DFT results

compound  case  functional  remark  energy of the lowest-lying product found for the same dissociation relative to the separated reactants (connectivity may differ from that written) [eV]
hydroxylated anatase-phase TiO2(001) at a terminal OH density of 4.7 nm⁻²  etch step HCl(g) → Cl (on 1 Ti) + H (on 1 O) (HCl splitting its H-Cl bond, starting over Ti and O), A = 1.28 nm² per surface cell  RPBE//r2SCAN+rVV10  not checked against measurements; other bonds change too  0.12
a-HfO2 with 6.7 OH/nm²  etch step HF(g) → F (on 1 Hf) + H (on 1 O) (HF splitting its H-F bond, starting over Hf and O), A = 1.19 nm² per surface cell  HSE06-D3(BJ)//r2SCAN+rVV10  not checked against measurements; one patch of a glass that a learned potential made; other bonds change too  -1.04